{"formula": "non-crystalline In2O3", "case": "In atom (bonded to 5 O at 2.08 to 2.27 Å), defect-free, quenched sample 4", "xc": "LAK on r2SCAN geometries", "remark": "such values missed their lab check, which had only other elements; a learned potential made the glass", "C_Q (e²qQ/h) of ¹¹⁵In [MHz]": -190}
{"formula": "In-Ga-Zn oxide (amorphous, 2:1:2 metal atomic ratio)", "case": "In atom (bonded to 6 O; 2.76 Å from the defect) at an O vacancy holding two H (charge +2; as one H on metal and a hydroxyl; the missing O was bonded to 2 In and 2 Zn; nearest metals In at 2.2 Å, In at 2.6 Å, Zn at 2.7 Å, Zn at 3.0 Å and In at 3.8 Å)", "xc": "LAK on r2SCAN geometries", "remark": "such values missed their lab check, which had only other elements; a learned potential made the glass; the structure isn't a minimum in HSE06", "C_Q (e²qQ/h) of ¹¹⁵In [MHz]": 312}
{"formula": "amorphous InGaO_x (In/Ga = 3/1)", "case": "In atom (bonded to 6 O at 2.05 to 2.42 Å), defect-free, quenched sample 3", "xc": "LAK on r2SCAN geometries", "remark": "such values missed their lab check, which had only other elements; a learned potential made the glass", "C_Q (e²qQ/h) of ¹¹⁵In [MHz]": -356}
{"formula": "non-crystalline InGaZnO4", "case": "In atom (bonded to 6 O; to 5 O without the defect; 2.95 Å from the defect) at interstitial H (charge -1; as a hydroxyl; nearest metals Zn at 2.5 Å, Zn at 2.5 Å, Ga at 2.7 Å, In at 2.9 Å and Ga at 3.0 Å)", "xc": "HSE06 on r2SCAN geometries", "remark": "such values missed their lab check, which had only other elements; a learned potential made the glass; it may ionize in a larger cell; metals trap two of the electrons, and in HSE06 such forms are almost never as stable as charge +1", "C_Q (e²qQ/h) of ¹¹⁵In [MHz]": -229}
{"formula": "In-Ga-Zn oxide (amorphous, 1:1:2 metal atomic ratio)", "case": "In atom (bonded to 6 O at 2.07 to 2.33 Å), defect-free, quenched sample 4", "xc": "HSE06 on r2SCAN geometries", "remark": "such values missed their lab check, which had only other elements; a learned potential made the glass", "C_Q (e²qQ/h) of ¹¹⁵In [MHz]": 208}
{"formula": "amorphous In-Ga-Zn oxide (In:Ga:Zn = 5:1:3)", "case": "In atom (bonded to 5 O at 2.07 to 2.23 Å), defect-free, quenched sample 2", "xc": "LAK on r2SCAN geometries", "remark": "such values missed their lab check, which had only other elements; a learned potential made the glass", "C_Q (e²qQ/h) of ¹¹⁵In [MHz]": 115}
{"formula": "amorphous InZnO_x (In/Zn = 2/1)", "case": "In atom (with a share of the trapped electrons; neighbours O at 2.21, 2.21, 2.26, 2.30 and 2.37 Å; nearest metal In at 3.22 Å; 1.79 Å from the defect) at an O vacancy (charge 0; the missing O was bonded to 3 In; nearest metals In at 1.7 Å, In at 1.8 Å, In at 2.8 Å, In at 3.3 Å and In at 3.7 Å)", "xc": "r2SCAN", "remark": "such values missed their lab check, which had only other elements; a learned potential made the glass", "C_Q (e²qQ/h) of ¹¹⁵In [MHz]": 132, "quadrupolar asymmetry": 0.70}
{"formula": "amorphous InGaO_x (In/Ga = 1/1)", "case": "In atom (with a share of the trapped electrons; neighbours O at 2.10, 2.10 and 2.20 Å; nearest metal Ga at 2.60 Å; 2.92 Å from the defect) at interstitial H (charge -1; as a hydroxyl; nearest metals Ga at 2.5 Å, In at 2.6 Å, In at 2.8 Å, In at 2.9 Å and In at 3.0 Å)", "xc": "r2SCAN", "remark": "such values missed their lab check, which had only other elements; a learned potential made the glass; metals trap two of the electrons, and in HSE06 such forms are almost never as stable as charge +1; includes a lasting rearrangement of the glass", "C_Q (e²qQ/h) of ¹¹⁵In [MHz]": 312, "quadrupolar asymmetry": 0.58}
{"formula": "In-Ga-Zn oxide (amorphous, 1:2:1 metal atomic ratio)", "case": "In atom (bonded to 5 O; 2.63 Å from the defect) at an O vacancy (charge 0; the missing O was bonded to 3 In; nearest metals In at 1.8 Å, In at 2.0 Å, In at 2.6 Å, Ga at 3.4 Å and Ga at 4.0 Å)", "xc": "LAK on r2SCAN geometries", "remark": "such values missed their lab check, which had only other elements; a learned potential made the glass; includes a lasting rearrangement of the glass", "C_Q (e²qQ/h) of ¹¹⁵In [MHz]": -279}
{"formula": "In-Ga-Zn oxide (amorphous, 3:1:2 metal atomic ratio)", "case": "In atom (bonded to 6 O; 3.01 Å from the defect) at interstitial H (charge -1; as H on metal; nearest metals In at 1.8 Å, In at 2.0 Å, In at 2.8 Å, In at 3.0 Å and In at 3.4 Å)", "xc": "HSE06 on r2SCAN geometries", "remark": "such values missed their lab check, which had only other elements; a learned potential made the glass; usually not the lowest form at this charge; includes a lasting rearrangement of the glass", "C_Q (e²qQ/h) of ¹¹⁵In [MHz]": 181}
{"formula": "In-Ga-Zn oxide (amorphous, 2:1:1 metal atomic ratio)", "case": "In atom (bonded to 5 O; 2.50 Å from the defect) at interstitial H (charge -1; as H on metal; nearest metals Zn at 1.7 Å, Zn at 1.7 Å, In at 2.5 Å, Ga at 3.0 Å and Zn at 3.2 Å)", "xc": "HSE06 on r2SCAN geometries", "remark": "such values missed their lab check, which had only other elements; a learned potential made the glass; usually not the lowest form at this charge", "C_Q (e²qQ/h) of ¹¹⁵In [MHz]": 166}
{"formula": "In-Ga-Zn oxide (amorphous, 10:1:1 metal atomic ratio)", "case": "In atom (with a share of the trapped electrons; neighbours O at 2.11, 2.11, 2.14 and 2.33 Å; nearest metal In at 3.01 Å; 2.08 Å from the defect) at an O vacancy (charge 0; the missing O was bonded to 4 In; nearest metals In at 1.9 Å, In at 2.1 Å, In at 2.3 Å, In at 2.3 Å and In at 3.4 Å)", "xc": "r2SCAN", "remark": "such values missed their lab check, which had only other elements; a learned potential made the glass", "C_Q (e²qQ/h) of ¹¹⁵In [MHz]": 199, "quadrupolar asymmetry": 0.33}
{"formula": "amorphous InGaO_x (In/Ga = 1/2)", "case": "In atom (neighbours O at 2.11, 2.15, 2.20, 2.31 and 2.63 Å; H at 1.75 Å; nearest metal Ga at 3.10 Å; 1.75 Å from the defect) at interstitial H (charge -1; as H on metal; nearest metals In at 1.8 Å, In at 2.0 Å, Ga at 2.8 Å, In at 3.0 Å and In at 3.6 Å)", "xc": "LAK on r2SCAN geometries", "remark": "such values missed their lab check, which had only other elements; a learned potential made the glass; usually not the lowest form at this charge; includes a lasting rearrangement of the glass; the sign means little, as η is near 1", "C_Q (e²qQ/h) of ¹¹⁵In [MHz]": -364, "quadrupolar asymmetry": 0.94}
{"formula": "In-Ga-Zn oxide (amorphous, 2:2:1 metal atomic ratio)", "case": "In atom (bonded to 6 O at 2.08 to 2.28 Å), defect-free, quenched sample 7", "xc": "HSE06 on r2SCAN geometries", "remark": "such values missed their lab check, which had only other elements; a learned potential made the glass", "C_Q (e²qQ/h) of ¹¹⁵In [MHz]": -217}
{"formula": "In-Ga-Zn oxide (amorphous, 4:1:1 metal atomic ratio)", "case": "In atom (neighbours O at 2.10, 2.14, 2.18, 2.21 and 2.23 Å; H at 2.05 Å; nearest metal In at 3.21 Å; 2.05 Å from the defect) at an O vacancy holding two H (charge +2; as one H on metal and a hydroxyl; the missing O was bonded to 3 In and 1 Ga; nearest metals In at 2.2 Å, In at 2.2 Å, In at 2.3 Å, Ga at 2.4 Å and In at 3.1 Å)", "xc": "r2SCAN", "remark": "such values missed their lab check, which had only other elements; a learned potential made the glass", "C_Q (e²qQ/h) of ¹¹⁵In [MHz]": -111, "quadrupolar asymmetry": 0.79}
{"formula": "amorphous InGaO_x (In/Ga = 2/1)", "case": "In atom (bonded to 5 O; 3.15 Å from the defect) at an O vacancy holding two H (charge +2; as one H on metal and a hydroxyl; the missing O was bonded to 3 In and 1 Ga; nearest metals In at 2.1 Å, Ga at 2.1 Å, In at 2.4 Å, In at 2.6 Å and In at 3.3 Å)", "xc": "r2SCAN", "remark": "such values missed their lab check, which had only other elements; a learned potential made the glass", "C_Q (e²qQ/h) of ¹¹⁵In [MHz]": 234, "quadrupolar asymmetry": 0.18}
{"formula": "amorphous InZnO_x (In/Zn = 1/3)", "case": "In atom (with a share of the trapped electrons; neighbours O at 2.17, 2.22, 2.26 and 2.49 Å; nearest metal Zn at 3.07 Å; 3.99 Å from the defect) at interstitial H (charge -1; as a hydroxyl; nearest metals Zn at 2.2 Å, In at 2.4 Å, Zn at 2.5 Å, In at 2.6 Å and Zn at 2.6 Å)", "xc": "HSE06 on r2SCAN geometries", "remark": "such values missed their lab check, which had only other elements; a learned potential made the glass; it may ionize in a larger cell; metals trap two of the electrons, and in HSE06 such forms are almost never as stable as charge +1; includes a lasting rearrangement of the glass; the sign means little, as η is near 1", "C_Q (e²qQ/h) of ¹¹⁵In [MHz]": 143, "quadrupolar asymmetry": 0.97}
{"formula": "In-Ga-Zn oxide (amorphous, 4:2:3 metal atomic ratio)", "case": "In atom (bonded to 5 O; 3.79 Å from the defect) at interstitial H (charge +1; as a hydroxyl; nearest metals Zn at 2.4 Å, In at 2.5 Å, Zn at 2.5 Å, In at 2.6 Å and In at 2.6 Å)", "xc": "r2SCAN", "remark": "such values missed their lab check, which had only other elements; a learned potential made the glass; the sign means little, as η is near 1", "C_Q (e²qQ/h) of ¹¹⁵In [MHz]": -110, "quadrupolar asymmetry": 0.92}